1. Cd3HgS2Se2 (R3m, No. 160), +1.6% isotropic strain within the (11-20) plane: Stillinger-Weber (force field) energy relative to the unstrained cell 4.722 meV/atom, mean in-plane stress, positive in tension 1.782 GPa
2. Co3CuZr8 (C222, No. 21), (010) in-plane biaxial strain of +1%, no out-of-plane cell relaxation: MACE-MPA-0 (machine-learned potential) energy relative to the unstrained cell 2.835 meV/atom, mean in-plane stress, positive in tension 2.381 GPa